Calculated properties

PdAsP (No. 9) by WC (remark: doubtful: it includes the strain energy of another functional's geometry) → mixing enthalpy with respect to C2/c PdAs<sub>2</sub> and C2/c PdP<sub>2</sub> 20.48 meV atom⁻¹